Simulation summary

| Formula | Theory | Remark | Result |
|---|---|---|---|
| cubic CaSe(100) deposited on orthorhombic Ag2GeS3(110) | r2SCAN+rVV10 | - | work of separation 0.541 J/m²; shortest distance across 2.50 Å; interface dipole -1.66 eV |
| cubic Ir(100) deposited on tetragonal ZrAl3(001), lattice match 2 | r2SCAN+rVV10 | - | work of separation 7.02 J/m²; shortest distance across 2.46 Å; contact potential 1.45 eV |
| tetragonal Zr5Te4(100) deposited on cubic SrS(100), lattice match 2 | r2SCAN+rVV10 | this method failed a lab check: work of separation | work of separation 0.250 J/m² |
| rock-salt KF(100) deposited on cubic SrO(100) | r2SCAN+rVV10 | - | work of separation 0.884 J/m²; shortest distance across 2.60 Å; interface dipole -1.10 eV |